Calculated properties

* PdS₅ (C2/m, no. 12): MN12-SX computed E_g^dir 1.473 eV
* AlVSe4 (P2/m): optB88-vdW (remark: doubtful: it includes the strain energy of another functional's geometry) heat of formation -0.69 eV per atom
* Ca₂NSbZn (P2₁/m, no. 11), ε_biax = -0.5% in the (100) plane: DFT-HSE06 maximum distance from Sb to its first-shell neighbors 2.571 Å, strain perpendicular to the (100) plane 0.323 %
* BRu₆Sc₂ (Fm3̄m, no. 225): DFT-HSE06 (remark: doubtful: it includes the strain energy of another functional's geometry) heat of formation -0.33 eV per atom
* Al₂CMo₃ (P4₁32, no. 213), -1.6% uniaxial deformation along [111]: SG4 electronic density of states near the Fermi level (within about 0.4 eV) 0.662 states/eV per atom
* NO₂PbTa (Imma, no. 74), cell parameters taken from BaTaNO₂: DFT-PBEsol computed E_g^dir 0.872 eV
* Ag₂BaS₃SeSi (P2₁, no. 4): DFT-PBEsol directionally averaged hole effective mass (harmonic mean) 0.464 m₀, maximum zone-centre vibrational frequency of the computational cell 518.2 cm^-1, energy relative to the ordered Cm structure -0.112 meV atom⁻¹
* Be2SnPbSb4 (I-4): DFT-PBEsol mean atomic volume 28.2 Å³ per atom
* Cd₃MgO₆Zn₂ (Cm, no. 8): DFT-PBEsol mean atomic volume 13.9 Å³ per atom
* PPbPt₅ (P4/mmm, no. 123): DFT-HSE06 electronic density of states near the Fermi level (within about 0.2 eV) 0.250 states/eV per atom
* Cs₂FeI₆Na (P3̄m1, no. 164): DFT-r2SCAN heat of formation -1.28 eV per atom
* Ti3VSi2N2 (P-3m1): N12 (remark: doubtful: it includes the strain energy of another functional's geometry) heat of formation -1.20 eV per atom
* Co₂NbSi (Fm3̄m, no. 225): vdW-DF2 reflectivity at 589 nm 55.78 %, refractive index n (λ = 589 nm) 4.988, extinction coefficient κ (λ = 589 nm) 3.043, refractive index n (λ = 193 nm) 1.750, extinction coefficient κ (λ = 193 nm) 2.514
* RbAgRuCl6 (P312), on the lattice of KAgRuCl6: HLE17 (remark: doubtful: the cells may be in different spin or electronic states, so their differences needn't come from the stated change) maximum local spin moment 1.560 Bohr magnetons
* SrHOI (P63mc): DFT-r2SCAN computed band-gap energy 4.15 eV
* MgSbTe2Br (C2/m): DFT-HSE06 computed band-gap energy 1.80 eV
* Ag2Ni5 (I4/mmm): PET-OMat-S (machine-learned potential) VRH shear modulus G 46.82 GPa, Hill Young's modulus E_H 127.3 GPa, single-crystal elastic constant C11 221.7 GPa, single-crystal elastic constant C12 95.30 GPa, single-crystal elastic constant C13 141.1 GPa, single-crystal elastic constant C33 165.3 GPa
* BrF₃PdTl₂ (Amm2, no. 38), applied [001]–[100] shear of +4.5%: B3PW91 computed E_g^dir 3.221 eV
* MgYIr4 (F-43m): MACE-MPA-0 (machine-learned potential) heat of formation -0.53 eV per atom
* PbAg2GeO4 (I222): vdW-DF-C09 average electron effective mass 0.72 m₀
* ordered SrSe₀.₂₅Te₀.₇₅ (Cmmm, no. 65), +1.2% uniaxial deformation along [100]: DFT-PBEsol directionally averaged hole effective mass (harmonic mean) 0.355 m₀, E(ε) − E(0) 0.699 meV atom⁻¹, tension-positive uniaxial stress 0.580 GPa
* Ba₂CuLiO₄ (P4/mmm, no. 123): N12 single-crystal elastic constant C33 170.6 GPa, single-crystal elastic constant C44 45.83 GPa, Poisson's ratio (Voigt–Reuss–Hill average) 0.317, polycrystalline longitudinal sound velocity 4.945 km s⁻¹, polycrystalline shear wave velocity 2.561 km s⁻¹, elastic Debye temperature θ_D 346.8 K
* CsNa₂P (Fm3̄m, no. 225): DFT-PBEsol (remark: doubtful) average electron effective mass 0.32 m₀
* Pd₂Si₃ (P4̄c2, no. 116): LAK (remark: doubtful: it includes the strain energy of another functional's geometry) heat of formation 0.08 eV per atom
* ordered YAs₀.₁₂₅P₀.₃₇₅Sb₀.₅ (I4/mmm, no. 139): DFT-r2SCAN mean atomic volume 26.8 Å³ per atom
* BC8 silicon, +1.2% uniaxial deformation along [001]: WC E(ε) − E(0) 1.337 meV atom⁻¹, tension-positive uniaxial stress 1.965 GPa
* CsCuSe₃U (Cmcm, no. 63): DFT-HSE06 magnetic moment per atom 0.33 μ_B/atom
* Fe5Ga2Pb (I4/mmm): DFT-PBEsol D_calc 9.992 g/cc, average nearest-neighbour interatomic distance 2.486 Å, lattice parameter a 4.318 Å, unit-cell parameter c 11.16 Å, average Pb-site bond length (8 nearest neighbors) 2.650 Å
* MoCr3B4 (Pm): PET-OMat-S (machine-learned potential) (remark: without LO-TO splitting) highest-frequency Γ mode without LO–TO splitting 793 cm^-1
* CGe₃Pb₂ (P3m1, no. 156): r2SCAN+SOC electronic density of states near the Fermi level (within about 0.2 eV) 0.164 states/eV per atom
* AuLaO₂ (Pnnm, no. 58), ε_biax = +1% in the (010) plane: MN12-SX computed band-gap energy 3.52 eV
* Bi₂Rb₂Sc₂Te (I4/mmm, no. 139): DFT-HSE06 computed band-gap energy 0.00 eV